formula; space group; theory; remark; hole effective mass mh* harmonically averaged over directions [m0]
LaRhPoO6; P312; PBEsol; doubtful; 1.742